Relaxed structures from a DFT study of these cases, among others:
- the reaction 2 N(surface) + 3 H2O(g) → 3 O(surface) + 2 NH3(g) on a rearranged form of bare β-Si3N4(0001), after replacing 2 N by 3 O at 0.7 places per nm²
- the reaction 2 N(surface) + 3/2 O2(g) → 3 O(surface) + N2(g) on a rearranged form of bare β-Si3N4(0001), after replacing 2 N by 3 O at 0.7 places per nm²
- the reaction 2 N(surface) + 3 H2O(g) → 3 O(surface) + 2 NH3(g) on a rearranged form of bare β-Si3N4(0001), after replacing 2 N by 3 O at 1.3 places per nm²
- the reaction 2 N(surface) + 3/2 O2(g) → 3 O(surface) + N2(g) on a rearranged form of bare β-Si3N4(0001), after replacing 2 N by 3 O at 1.3 places per nm²
- the reaction 2 N(surface) + 3 H2O(g) → 3 O(surface) + 2 NH3(g) on a rearranged form of bare β-Si3N4(0001), after replacing 2 N by 3 O at 2.0 places per nm²
- the reaction 2 N(surface) + 3/2 O2(g) → 3 O(surface) + N2(g) on a rearranged form of bare β-Si3N4(0001), after replacing 2 N by 3 O at 2.0 places per nm²
- the reaction 2 N(surface) + 3 H2O(g) → 3 O(surface) + 2 NH3(g) on a rearranged form of bare β-Si3N4(0001), after replacing 2 N by 3 O at 2.7 places per nm²
- the reaction 2 N(surface) + 3/2 O2(g) → 3 O(surface) + N2(g) on a rearranged form of bare β-Si3N4(0001), after replacing 2 N by 3 O at 2.7 places per nm²

They can include metastable forms and reference structures, such as a clean host or a free molecule. Learned potentials proposed many of the starting structures, and made any amorphous part.

The surface at one coverage (H18N54O9Si45), relaxed in r2SCAN+rVV10 with the first 60 atoms held:
126
Lattice="13.1581 0 0 -6.5791 11.3953 0 0 0 27" pbc="T T F"
H 10.907 0.976 2
H 6.859 1.361 2
H 1.971 1.461 2
H 4.328 4.775 2
H 0.28 5.159 2
H 8.55 5.26 2
H -2.251 8.573 2
H 6.859 8.958 2
H 1.971 9.058 2
H 4.546 1.866 2.36
H -0.657 2.727 2.36
H 9.269 3.005 2.359
H -2.033 5.664 2.36
H 5.922 6.525 2.36
H 2.689 6.803 2.359
H 4.546 9.463 2.36
H -0.657 10.323 2.36
H -3.89 10.602 2.359
N 8.772 0 3.197
Si 10.487 0.212 3.197
Si 7.731 1.379 3.197
Si 1.52 2.207 3.197
N -0.203 2.392 3.197
N 4.609 2.426 3.197
N 8.752 2.779 3.197
N 2.193 3.798 3.197
Si 3.908 4.011 3.197
Si 1.152 5.177 3.197
Si 8.099 6.006 3.197
N -1.97 6.225 3.197
N 6.376 6.191 3.197
N 2.173 6.577 3.197
N -4.386 7.597 3.197
Si -2.672 7.809 3.197
Si 7.731 8.975 3.197
Si 1.52 9.804 3.197
N -0.203 9.989 3.197
N 4.609 10.023 3.197
N -4.406 10.375 3.197
N 4.386 0 4.649
N 10.985 1.02 4.649
N 1.97 1.372 4.649
N 6.783 1.406 4.649
Si 5.059 1.591 4.649
Si -1.152 2.42 4.649
Si 9.251 3.586 4.649
N -2.193 3.799 4.649
N 4.406 4.818 4.649
N 0.203 5.205 4.649
N 8.549 5.171 4.649
Si -1.52 5.389 4.649
Si 5.427 6.218 4.649
Si 2.672 7.384 4.649
N 4.386 7.597 4.649
N -2.173 8.617 4.649
N 1.97 8.969 4.649
N 6.782 9.003 4.649
Si 5.059 9.188 4.649
Si -1.152 10.017 4.649
Si -3.908 11.183 4.649
Si 7.809 1.339 6.002
Si 1.547 2.284 6.007
N 2.174 3.866 6.049
O 2.098 6.539 5.969
Si 7.813 8.906 6.032
N 2.216 11.348 6.03
Si 10.469 0.253 6.131
N -0.181 2.427 6.089
N 4.641 2.417 6.091
N 8.82 2.738 6.081
Si 1.097 5.192 6.129
Si 8.086 5.953 6.114
N -1.947 6.225 6.097
N 8.808 7.519 6.148
Si -2.636 7.783 6.086
Si 1.504 9.777 6.107
N -0.224 9.906 6.107
N 4.8 10.19 6.069
N -4.42 10.355 6.095
Si 3.884 3.964 6.198
N 6.352 6.333 6.159
N 6.797 1.2 7.303
N 2.271 1.492 7.286
O 8.503 5.023 7.382
Si 5.155 1.476 7.454
N 0.024 4.893 7.486
N -2.339 8.689 7.514
N 6.849 8.763 7.477
Si -3.817 11.254 7.456
Si -0.62 3.235 7.581
Si 9.247 3.564 7.574
Si 5.877 7.229 7.601
N 1.934 9.123 7.616
Si 5.319 9.668 7.603
Si -1.173 9.918 7.577
N -2.139 11.333 7.589
Si -1.652 5.527 7.702
N 10.702 0.796 7.782
N 10.934 3.834 7.753
N 4.11 4.297 7.89
N 4.488 8.224 7.897
Si 2.94 8.125 8.605
N -0.025 2.027 8.815
Si -3.15 7.805 8.813
Si 1.635 1.52 8.86
Si 7.171 1.644 8.884
N 8.632 2.609 8.877
O 5.754 6.235 8.874
N -2.353 6.393 8.934
O -0.263 9.821 8.939
Si 11.975 0.751 9.002
Si -5.54 9.7 9
N 5.953 10.508 8.978
N -4.671 11.169 8.971
Si 9.588 1.174 9.139
N 5.461 2.137 9.094
Si 4.267 5.539 9.052
O 2.994 6.561 9.078
Si 1.359 9.977 9.064
Si 4.135 3.192 9.331
N -4.501 8.484 9.442
N 8.165 0.247 9.457
O 2.725 2.417 9.701
O 2.378 8.993 9.93
O 10.856 1.102 10.176
O 4.296 4.494 10.317

The surface at one coverage (H18N52O12Si45), relaxed in r2SCAN+rVV10 with the first 60 atoms held:
127
Lattice="13.1581 0 0 -6.5791 11.3953 0 0 0 27" pbc="T T F"
H 10.907 0.976 2
H 6.859 1.361 2
H 1.971 1.461 2
H 4.328 4.775 2
H 0.28 5.159 2
H 8.55 5.26 2
H -2.251 8.573 2
H 6.859 8.958 2
H 1.971 9.058 2
H 4.546 1.866 2.36
H -0.657 2.727 2.36
H 9.269 3.005 2.359
H -2.033 5.664 2.36
H 5.922 6.525 2.36
H 2.689 6.803 2.359
H 4.546 9.463 2.36
H -0.657 10.323 2.36
H -3.89 10.602 2.359
N 8.772 0 3.197
Si 10.487 0.212 3.197
Si 7.731 1.379 3.197
Si 1.52 2.207 3.197
N -0.203 2.392 3.197
N 4.609 2.426 3.197
N 8.752 2.779 3.197
N 2.193 3.798 3.197
Si 3.908 4.011 3.197
Si 1.152 5.177 3.197
Si 8.099 6.006 3.197
N -1.97 6.225 3.197
N 6.376 6.191 3.197
N 2.173 6.577 3.197
N -4.386 7.597 3.197
Si -2.672 7.809 3.197
Si 7.731 8.975 3.197
Si 1.52 9.804 3.197
N -0.203 9.989 3.197
N 4.609 10.023 3.197
N -4.406 10.375 3.197
N 4.386 0 4.649
N 10.985 1.02 4.649
N 1.97 1.372 4.649
N 6.783 1.406 4.649
Si 5.059 1.591 4.649
Si -1.152 2.42 4.649
Si 9.251 3.586 4.649
N -2.193 3.799 4.649
N 4.406 4.818 4.649
N 0.203 5.205 4.649
N 8.549 5.171 4.649
Si -1.52 5.389 4.649
Si 5.427 6.218 4.649
Si 2.672 7.384 4.649
N 4.386 7.597 4.649
N -2.173 8.617 4.649
N 1.97 8.969 4.649
N 6.782 9.003 4.649
Si 5.059 9.188 4.649
Si -1.152 10.017 4.649
Si -3.908 11.183 4.649
Si 1.499 2.294 6.044
N 2.199 11.303 6.006
Si 10.474 0.167 6.111
Si 7.785 1.306 6.076
N 4.627 2.446 6.117
N -0.229 2.456 6.114
N 8.786 2.744 6.088
N 2.139 3.886 6.117
Si 3.865 4.01 6.102
Si 1.085 5.241 6.131
Si 8.103 6.007 6.085
N -2.002 6.228 6.064
N 6.377 6.19 6.115
N 2.192 6.579 6.111
Si -2.645 7.815 6.063
Si 7.784 8.978 6.078
Si 1.497 9.732 6.124
N -0.236 9.96 6.123
N 4.617 9.98 6.149
N -4.368 10.394 6.126
N -4.346 7.576 6.161
O 8.652 5.143 7.332
N 2.115 1.534 7.374
O 0.009 5.303 7.406
N 10.921 1.008 7.522
N 6.843 1.251 7.486
Si 9.236 3.632 7.513
N 4.325 4.818 7.545
N -2.27 8.698 7.506
N 6.863 8.892 7.461
Si 5.17 1.633 7.563
Si -1.208 2.396 7.566
Si -1.634 5.462 7.567
Si 5.432 6.225 7.564
Si 2.7 7.254 7.63
N 1.892 8.783 7.629
Si 5.204 9.204 7.618
Si -1.201 10.044 7.584
Si -3.92 11.342 7.565
N 4.395 0.075 7.739
N -2.209 3.832 7.73
N 4.417 7.613 7.772
O 2.18 11.182 8.541
O -2.401 6.425 8.722
Si -3.237 7.865 8.671
O 8.474 3.034 8.802
O 2.216 6.151 8.795
Si 1.307 1.699 8.901
O 6.211 5.579 8.885
Si 7.446 9.685 8.93
Si 1.405 9.781 8.93
O -0.212 9.882 8.875
Si 11.596 0.413 9.049
N -0.408 1.724 8.972
Si 7.222 2.026 8.99
N 5.596 2.687 8.987
Si 5.149 4.316 9.031
N 5.584 10.184 9.04
N -4.896 11.214 9.01
Si 2.622 4.623 9.267
N 1.822 3.238 9.386
N -4.517 8.512 9.39
Si 8.947 0.144 10.121
O 4.008 4.696 10.136
O 10.478 0.619 10.29
O 7.71 1.205 10.342
O 1.914 9.963 10.51

The surface at one coverage (H18N52O12Si45), relaxed in r2SCAN+rVV10 with the first 60 atoms held:
127
Lattice="13.1581 0 0 -6.5791 11.3953 0 0 0 27" pbc="T T F"
H 10.907 0.976 2
H 6.859 1.361 2
H 1.971 1.461 2
H 4.328 4.775 2
H 0.28 5.159 2
H 8.55 5.26 2
H -2.251 8.573 2
H 6.859 8.958 2
H 1.971 9.058 2
H 4.546 1.866 2.36
H -0.657 2.727 2.36
H 9.269 3.005 2.359
H -2.033 5.664 2.36
H 5.922 6.525 2.36
H 2.689 6.803 2.359
H 4.546 9.463 2.36
H -0.657 10.323 2.36
H -3.89 10.602 2.359
N 8.772 0 3.197
Si 10.487 0.212 3.197
Si 7.731 1.379 3.197
Si 1.52 2.207 3.197
N -0.203 2.392 3.197
N 4.609 2.426 3.197
N 8.752 2.779 3.197
N 2.193 3.798 3.197
Si 3.908 4.011 3.197
Si 1.152 5.177 3.197
Si 8.099 6.006 3.197
N -1.97 6.225 3.197
N 6.376 6.191 3.197
N 2.173 6.577 3.197
N -4.386 7.597 3.197
Si -2.672 7.809 3.197
Si 7.731 8.975 3.197
Si 1.52 9.804 3.197
N -0.203 9.989 3.197
N 4.609 10.023 3.197
N -4.406 10.375 3.197
N 4.386 0 4.649
N 10.985 1.02 4.649
N 1.97 1.372 4.649
N 6.783 1.406 4.649
Si 5.059 1.591 4.649
Si -1.152 2.42 4.649
Si 9.251 3.586 4.649
N -2.193 3.799 4.649
N 4.406 4.818 4.649
N 0.203 5.205 4.649
N 8.549 5.171 4.649
Si -1.52 5.389 4.649
Si 5.427 6.218 4.649
Si 2.672 7.384 4.649
N 4.386 7.597 4.649
N -2.173 8.617 4.649
N 1.97 8.969 4.649
N 6.782 9.003 4.649
Si 5.059 9.188 4.649
Si -1.152 10.017 4.649
Si -3.908 11.183 4.649
N 8.727 0.045 6.114
Si 10.459 0.178 6.111
Si 7.728 1.437 6.142
Si 1.511 2.231 6.104
N -0.215 2.39 6.118
N 4.584 2.435 6.075
N 8.814 2.782 6.092
Si 3.827 4.007 6.059
Si 1.105 5.235 6.141
Si 8.084 5.953 6.116
N -1.964 6.218 6.08
N 2.146 6.618 6.13
N 8.808 7.52 6.137
Si -2.658 7.786 6.051
Si 7.785 8.921 6.051
Si 1.509 9.845 6.091
N -0.235 9.965 6.122
N 4.617 9.991 6.13
N -4.365 10.344 6.092
N 2.123 3.843 6.154
N 6.359 6.113 6.153
O 4.17 5.003 7.284
O 8.659 5.087 7.383
O 0.091 5.301 7.449
N 6.832 8.767 7.4
N 10.931 0.955 7.54
N 2.099 1.441 7.471
Si 9.375 3.616 7.5
N -2.336 8.657 7.507
N 2.135 9.11 7.463
Si -3.878 11.219 7.531
Si 5.02 1.629 7.562
N 6.773 1.613 7.635
Si -1.152 2.321 7.579
Si -1.543 5.446 7.57
Si 5.32 6.122 7.561
Si 2.656 7.477 7.559
Si 5.18 9.139 7.582
Si -1.161 9.919 7.605
N -2.084 3.811 7.691
N -2.134 11.377 7.736
N 4.396 7.569 7.757
O -2.328 6.363 8.74
Si -3.234 7.748 8.675
N 4.554 2.73 8.781
O 8.925 2.792 8.795
O -0.164 9.503 8.831
O 5.954 5.415 8.914
O 1.726 7.261 8.92
Si 7.434 9.441 8.886
N -4.864 10.914 8.931
Si 11.643 0.299 9.01
N -0.35 1.597 8.966
Si 1.377 8.914 9.027
N 5.617 10.074 9.012
Si 1.329 1.248 9.055
Si 7.532 2.085 9.14
N -4.588 8.239 9.384
Si 5.47 4.008 9.576
Si 3.383 2.901 9.981
O 7.862 0.835 10.121
O 6.76 3.179 10.066
O 10.481 0.457 10.194
Si 2.464 11.155 10.236
N 2.051 2.107 10.303
N 2.164 9.599 10.311
O 4.225 4.129 10.688

The surface at one coverage (H18N48O18Si45), relaxed in r2SCAN+rVV10 with the first 60 atoms held:
129
Lattice="13.1581 0 0 -6.5791 11.3953 0 0 0 27" pbc="T T F"
H 10.907 0.976 2
H 6.859 1.361 2
H 1.971 1.461 2
H 4.328 4.775 2
H 0.28 5.159 2
H 8.55 5.26 2
H -2.251 8.573 2
H 6.859 8.958 2
H 1.971 9.058 2
H 4.546 1.866 2.36
H -0.657 2.727 2.36
H 9.269 3.005 2.359
H -2.033 5.664 2.36
H 5.922 6.525 2.36
H 2.689 6.803 2.359
H 4.546 9.463 2.36
H -0.657 10.323 2.36
H -3.89 10.602 2.359
N 8.772 0 3.197
Si 10.487 0.212 3.197
Si 7.731 1.379 3.197
Si 1.52 2.207 3.197
N -0.203 2.392 3.197
N 4.609 2.426 3.197
N 8.752 2.779 3.197
N 2.193 3.798 3.197
Si 3.908 4.011 3.197
Si 1.152 5.177 3.197
Si 8.099 6.006 3.197
N -1.97 6.225 3.197
N 6.376 6.191 3.197
N 2.173 6.577 3.197
N -4.386 7.597 3.197
Si -2.672 7.809 3.197
Si 7.731 8.975 3.197
Si 1.52 9.804 3.197
N -0.203 9.989 3.197
N 4.609 10.023 3.197
N -4.406 10.375 3.197
N 4.386 0 4.649
N 10.985 1.02 4.649
N 1.97 1.372 4.649
N 6.783 1.406 4.649
Si 5.059 1.591 4.649
Si -1.152 2.42 4.649
Si 9.251 3.586 4.649
N -2.193 3.799 4.649
N 4.406 4.818 4.649
N 0.203 5.205 4.649
N 8.549 5.171 4.649
Si -1.52 5.389 4.649
Si 5.427 6.218 4.649
Si 2.672 7.384 4.649
N 4.386 7.597 4.649
N -2.173 8.617 4.649
N 1.97 8.969 4.649
N 6.782 9.003 4.649
Si 5.059 9.188 4.649
Si -1.152 10.017 4.649
Si -3.908 11.183 4.649
Si 10.532 0.18 6.122
Si 7.69 1.392 6.116
Si 1.562 2.281 6.102
N -0.177 2.418 6.064
N 4.589 2.372 6.084
N 8.657 2.836 6.127
Si 3.953 3.978 6.122
Si 1.111 5.19 6.116
Si 8.141 6.08 6.102
N -1.991 6.17 6.084
N 6.402 6.216 6.064
N 2.078 6.635 6.127
Si -2.626 7.777 6.122
Si 7.69 8.989 6.116
Si 1.562 9.878 6.102
N -0.177 10.014 6.064
N 4.589 9.968 6.084
N -4.501 10.433 6.127
N 8.797 0.079 6.166
N 2.218 3.878 6.166
N -4.361 7.676 6.166
O 6.623 1.241 7.351
O 0.044 5.04 7.351
O 6.623 8.838 7.351
Si 5.004 1.423 7.508
N 2.237 1.588 7.524
Si -1.118 2.37 7.516
Si -1.575 5.221 7.508
N 8.816 5.387 7.524
Si 5.461 6.169 7.516
Si 5.004 9.02 7.508
N 2.237 9.185 7.524
Si -1.118 9.967 7.516
N 11.208 0.88 7.563
Si 9.095 3.673 7.563
N 4.629 4.679 7.563
Si 2.516 7.472 7.563
N -1.95 8.477 7.563
Si -4.063 11.27 7.563
N 10.866 3.629 7.661
N 4.287 7.427 7.661
N -2.292 11.225 7.661
O -0.022 2.269 8.705
O 7.907 3.369 8.702
O 6.557 6.067 8.705
O 1.328 7.167 8.702
O -0.022 9.866 8.705
O -5.251 10.966 8.702
N 4.476 2.182 8.913
N -2.103 5.981 8.913
N 4.476 9.779 8.913
Si 11.106 0.077 9.088
Si 2.753 2.317 9.069
Si 4.527 3.875 9.088
Si 9.333 6.115 9.069
Si -2.052 7.674 9.088
Si 2.754 9.913 9.069
Si 0.594 0.895 9.417
Si 7.173 4.694 9.417
Si 0.594 8.492 9.417
O 9.492 0.112 9.499
O 2.913 3.91 9.499
O -3.666 7.708 9.499
O 12.347 0.41 10.099
O 5.768 4.208 10.099
O -0.811 8.006 10.099
O 1.866 1.552 10.207
O 8.445 5.351 10.207
O 1.866 9.149 10.207

The surface at one coverage (H18N48O18Si45), relaxed in r2SCAN+rVV10 with the first 60 atoms held:
129
Lattice="13.1581 0 0 -6.5791 11.3953 0 0 0 27" pbc="T T F"
H 10.907 0.976 2
H 6.859 1.361 2
H 1.971 1.461 2
H 4.328 4.775 2
H 0.28 5.159 2
H 8.55 5.26 2
H -2.251 8.573 2
H 6.859 8.958 2
H 1.971 9.058 2
H 4.546 1.866 2.36
H -0.657 2.727 2.36
H 9.269 3.005 2.359
H -2.033 5.664 2.36
H 5.922 6.525 2.36
H 2.689 6.803 2.359
H 4.546 9.463 2.36
H -0.657 10.323 2.36
H -3.89 10.602 2.359
N 8.772 0 3.197
Si 10.487 0.212 3.197
Si 7.731 1.379 3.197
Si 1.52 2.207 3.197
N -0.203 2.392 3.197
N 4.609 2.426 3.197
N 8.752 2.779 3.197
N 2.193 3.798 3.197
Si 3.908 4.011 3.197
Si 1.152 5.177 3.197
Si 8.099 6.006 3.197
N -1.97 6.225 3.197
N 6.376 6.191 3.197
N 2.173 6.577 3.197
N -4.386 7.597 3.197
Si -2.672 7.809 3.197
Si 7.731 8.975 3.197
Si 1.52 9.804 3.197
N -0.203 9.989 3.197
N 4.609 10.023 3.197
N -4.406 10.375 3.197
N 4.386 0 4.649
N 10.985 1.02 4.649
N 1.97 1.372 4.649
N 6.783 1.406 4.649
Si 5.059 1.591 4.649
Si -1.152 2.42 4.649
Si 9.251 3.586 4.649
N -2.193 3.799 4.649
N 4.406 4.818 4.649
N 0.203 5.205 4.649
N 8.549 5.171 4.649
Si -1.52 5.389 4.649
Si 5.427 6.218 4.649
Si 2.672 7.384 4.649
N 4.386 7.597 4.649
N -2.173 8.617 4.649
N 1.97 8.969 4.649
N 6.782 9.003 4.649
Si 5.059 9.188 4.649
Si -1.152 10.017 4.649
Si -3.908 11.183 4.649
N -0.195 2.417 6.048
Si 10.527 0.226 6.126
Si 7.739 1.421 6.132
N 4.603 2.398 6.103
N 8.732 2.842 6.091
Si 3.838 3.969 6.069
Si 1.126 5.166 6.125
Si 8.065 5.997 6.108
N -1.973 6.272 6.05
N 2.173 6.55 6.103
Si -2.688 7.833 6.064
Si 7.688 9.012 6.149
Si 1.558 9.863 6.084
N -0.182 10.022 6.098
N 4.6 10.005 6.094
N -4.364 10.349 6.089
N 8.804 0.065 6.179
Si 1.492 2.134 6.17
N 2.138 3.752 6.219
N 6.344 6.121 6.164
N 8.756 7.601 6.231
O 4.172 4.942 7.309
O -2.19 8.705 7.34
O 11.038 1.188 7.356
O 0.104 5.309 7.408
N 2.126 9.021 7.428
Si -1.149 2.502 7.467
Si 9.339 3.673 7.477
N -2.14 3.873 7.516
N 8.678 5.256 7.538
Si -1.515 5.448 7.492
Si 2.671 7.379 7.539
N 1.827 1.204 7.633
N 6.83 1.478 7.639
Si 5.074 1.557 7.572
Si 5.347 6.016 7.613
N 6.72 9.02 7.583
Si 4.984 9.169 7.597
Si -1.132 9.926 7.553
Si -3.9 11.088 7.607
N -2.148 11.339 7.73
N 4.404 7.485 7.78
Si 9.258 6.495 8.586
O -0.147 2.671 8.701
O -2.285 6.27 8.705
N 4.594 2.617 8.802
O 8.998 2.806 8.766
O -0.167 9.463 8.803
O -4.376 10.14 8.831
N 4.445 10.229 8.824
O 6.036 5.17 8.895
O 1.705 7.18 8.894
Si 1.324 8.805 8.935
Si 7.797 1.793 9.085
Si 7.662 8.942 9.099
Si 1.014 1.634 9.179
N 8.375 7.493 9.435
Si 5.659 3.743 9.617
O 8.613 0.508 9.663
O 0.076 0.453 9.797
Si 3.152 10.706 9.905
Si 3.463 2.875 10.022
Si 5.604 10.664 10.047
O 6.88 2.753 10.075
O 2.135 9.458 10.179
N 2.027 2.288 10.326
O 6.583 9.377 10.266
O 4.471 3.928 10.787
O 4.317 11.058 11.042

The surface at one coverage (H18N44O24Si45), relaxed in r2SCAN+rVV10 with the first 60 atoms held:
131
Lattice="13.1581 0 0 -6.5791 11.3953 0 0 0 27" pbc="T T F"
H 10.907 0.976 2
H 6.859 1.361 2
H 1.971 1.461 2
H 4.328 4.775 2
H 0.28 5.159 2
H 8.55 5.26 2
H -2.251 8.573 2
H 6.859 8.958 2
H 1.971 9.058 2
H 4.546 1.866 2.36
H -0.657 2.727 2.36
H 9.269 3.005 2.359
H -2.033 5.664 2.36
H 5.922 6.525 2.36
H 2.689 6.803 2.359
H 4.546 9.463 2.36
H -0.657 10.323 2.36
H -3.89 10.602 2.359
N 8.772 0 3.197
Si 10.487 0.212 3.197
Si 7.731 1.379 3.197
Si 1.52 2.207 3.197
N -0.203 2.392 3.197
N 4.609 2.426 3.197
N 8.752 2.779 3.197
N 2.193 3.798 3.197
Si 3.908 4.011 3.197
Si 1.152 5.177 3.197
Si 8.099 6.006 3.197
N -1.97 6.225 3.197
N 6.376 6.191 3.197
N 2.173 6.577 3.197
N -4.386 7.597 3.197
Si -2.672 7.809 3.197
Si 7.731 8.975 3.197
Si 1.52 9.804 3.197
N -0.203 9.989 3.197
N 4.609 10.023 3.197
N -4.406 10.375 3.197
N 4.386 0 4.649
N 10.985 1.02 4.649
N 1.97 1.372 4.649
N 6.783 1.406 4.649
Si 5.059 1.591 4.649
Si -1.152 2.42 4.649
Si 9.251 3.586 4.649
N -2.193 3.799 4.649
N 4.406 4.818 4.649
N 0.203 5.205 4.649
N 8.549 5.171 4.649
Si -1.52 5.389 4.649
Si 5.427 6.218 4.649
Si 2.672 7.384 4.649
N 4.386 7.597 4.649
N -2.173 8.617 4.649
N 1.97 8.969 4.649
N 6.782 9.003 4.649
Si 5.059 9.188 4.649
Si -1.152 10.017 4.649
Si -3.908 11.183 4.649
O 4.61 2.47 5.945
Si 10.559 0.205 6.124
Si 1.512 2.163 6.115
N -0.199 2.432 6.07
N 8.792 2.827 6.14
N 2.235 3.737 6.145
Si 3.928 3.956 6.072
Si 1.198 5.121 6.094
Si 8.048 6.005 6.12
N 6.335 6.176 6.101
N -1.923 6.277 6.095
N 2.137 6.571 6.103
Si -2.731 7.799 6.054
Si 7.678 8.958 6.11
Si 1.526 9.833 6.087
N 4.571 9.983 6.063
N -0.215 10.052 6.132
N -4.446 10.342 6.053
N 2.258 11.394 6.127
Si 7.816 1.38 6.172
N 8.726 7.588 6.161
O -2.324 8.737 7.296
O 6.572 8.839 7.325
O 4.436 4.76 7.382
O 2.013 8.964 7.354
N 1.956 1.254 7.534
Si 9.373 3.762 7.513
Si 5.313 6.121 7.517
Si 4.952 9.024 7.451
Si -1.288 9.995 7.496
Si -3.97 11.062 7.542
N 11.182 1.011 7.565
Si -1.101 2.534 7.566
N -2.104 3.994 7.621
N 0.315 5.047 7.55
N 8.512 5.235 7.612
Si -1.337 5.594 7.582
Si 2.521 7.432 7.57
N 4.25 7.47 7.632
O -2.332 11.228 7.633
O 7.325 1.257 7.789
O 4.371 9.862 8.681
O 6.238 6.07 8.824
N -1.169 6.794 8.815
N -4.7 10.166 8.788
N -0.041 2.665 8.88
O 9.08 2.871 8.858
O 1.777 6.965 8.931
O -0.655 9.603 8.922
Si 11.028 0.041 9.012
Si 1.54 1.971 9.033
Si 0.767 4.181 9
Si 8.274 1.42 9.126
Si 7.818 5.878 9.095
O 2.23 3.454 9.223
O 9.487 0.39 9.509
O 8.389 7.346 9.481
Si 0.357 6.673 9.707
Si -1.352 8.306 9.684
Si -4.361 8.861 9.877
O 5.864 11.39 9.879
Si -5.723 10.905 10.03
O 1.642 0.932 10.27
O 7.986 4.801 10.272
O 0.494 5.162 10.257
O -2.785 8.745 10.288
O 7.578 2.055 10.443
Si 8.636 3.36 10.673
O -0.133 7.859 10.719
O -5.383 9.599 10.987
O 9.829 3.253 11.595

The surface at one coverage (H18N44O24Si45), relaxed in r2SCAN+rVV10 with the first 60 atoms held:
131
Lattice="13.1581 0 0 -6.5791 11.3953 0 0 0 27" pbc="T T F"
H 10.907 0.976 2
H 6.859 1.361 2
H 1.971 1.461 2
H 4.328 4.775 2
H 0.28 5.159 2
H 8.55 5.26 2
H -2.251 8.573 2
H 6.859 8.958 2
H 1.971 9.058 2
H 4.546 1.866 2.36
H -0.657 2.727 2.36
H 9.269 3.005 2.359
H -2.033 5.664 2.36
H 5.922 6.525 2.36
H 2.689 6.803 2.359
H 4.546 9.463 2.36
H -0.657 10.323 2.36
H -3.89 10.602 2.359
N 8.772 0 3.197
Si 10.487 0.212 3.197
Si 7.731 1.379 3.197
Si 1.52 2.207 3.197
N -0.203 2.392 3.197
N 4.609 2.426 3.197
N 8.752 2.779 3.197
N 2.193 3.798 3.197
Si 3.908 4.011 3.197
Si 1.152 5.177 3.197
Si 8.099 6.006 3.197
N -1.97 6.225 3.197
N 6.376 6.191 3.197
N 2.173 6.577 3.197
N -4.386 7.597 3.197
Si -2.672 7.809 3.197
Si 7.731 8.975 3.197
Si 1.52 9.804 3.197
N -0.203 9.989 3.197
N 4.609 10.023 3.197
N -4.406 10.375 3.197
N 4.386 0 4.649
N 10.985 1.02 4.649
N 1.97 1.372 4.649
N 6.783 1.406 4.649
Si 5.059 1.591 4.649
Si -1.152 2.42 4.649
Si 9.251 3.586 4.649
N -2.193 3.799 4.649
N 4.406 4.818 4.649
N 0.203 5.205 4.649
N 8.549 5.171 4.649
Si -1.52 5.389 4.649
Si 5.427 6.218 4.649
Si 2.672 7.384 4.649
N 4.386 7.597 4.649
N -2.173 8.617 4.649
N 1.97 8.969 4.649
N 6.782 9.003 4.649
Si 5.059 9.188 4.649
Si -1.152 10.017 4.649
Si -3.908 11.183 4.649
O 8.68 2.772 5.933
Si 3.851 3.962 6.024
N -1.955 6.3 6.033
Si 10.54 0.234 6.133
Si 7.728 1.437 6.106
N 4.578 2.398 6.063
N -0.217 2.478 6.066
Si 1.129 5.173 6.11
Si 8.149 6.04 6.117
N 6.419 6.187 6.122
Si -2.677 7.86 6.081
Si 7.702 9.001 6.124
Si 1.558 9.919 6.05
N 4.587 9.982 6.117
N -0.166 10.051 6.082
N -4.395 10.382 6.093
N 8.815 0.106 6.155
Si 1.477 2.157 6.152
N 2.153 3.753 6.222
N 2.219 6.508 6.184
N -4.377 7.657 6.17
O 4.357 4.982 7.143
O 11.025 1.237 7.339
O -2.191 8.815 7.304
O 0.109 5.314 7.39
O 2.114 9.265 7.424
Si -1.225 2.592 7.467
Si -1.49 5.572 7.514
Si -1.115 10.004 7.539
N 1.825 1.228 7.626
N 6.79 1.495 7.596
Si 5.027 1.654 7.572
N 8.701 5.421 7.591
Si 5.5 6.026 7.586
N 6.723 8.939 7.584
Si 4.948 9.089 7.618
Si -3.876 11.119 7.58
N 4.43 0.014 7.737
N -2.149 3.998 7.7
Si 2.791 6.549 7.918
N 4.409 7.387 7.908
Si 9.464 4.109 8.396
O 8.983 2.631 8.572
O -2.187 6.572 8.628
O -0.216 2.657 8.713
N 4.508 2.812 8.688
O 2.67 5.118 8.828
O 6.164 5.161 8.846
O 1.608 7.297 8.808
Si 1.386 8.884 8.833
O -0.108 9.551 8.758
O -4.342 10.147 8.8
N 4.54 10.269 8.808
Si 9.348 6.359 8.941
Si 7.747 1.748 9.041
Si 7.681 9.003 9.037
Si 1.031 1.734 9.104
O 8.497 7.634 9.419
Si 3.245 3.732 9.493
Si 5.639 3.762 9.592
O 8.599 0.493 9.66
O 9.405 4.975 9.828
O 0.268 0.524 9.908
O 2.059 2.696 9.944
Si 3.219 10.76 9.867
O 6.841 2.724 10.022
Si 5.7 10.751 10.023
O 2.256 9.462 10.076
O 6.663 9.428 10.244
O 4.407 4.2 10.612
O 4.397 11.17 10.989
